Calculated properties

* B2H6 on clean RuAl(110), molecular adsorption, coverage 1.00 nm⁻²: r²SCAN+rVV10 (remark: at best metastable, as a reacted form is lower in r2SCAN+rVV10) sum of the net atomic Bader charges over the adsorbate -0.08 e, adsorbate-induced work-function shift, Δφ -0.30 eV